DFT results

Within GFN1-xTB (tight binding), ordered Ga0.75Al0.25N in Amm2 (+1% [010] uniaxial strain) is found to have a volume of 13 Å³ per atom.

Within PET-MAD-S 1.6 (machine-learned potential), SnGe2Si7 in R3m (+1.5% biaxial strain in the (0001) plane) is found to have a volume of 22 Å³ per atom.

Within DFT-LDA, Pd3Pb2S2 in R-3m is found to have a volume of 20 Å³ per atom.

Within SevenNet-l3i5 (machine-learned potential), Co1 Pt2 Rh1 in C2/m (-1% [001] uniaxial strain) is found to have a volume of 14 Å³ per atom.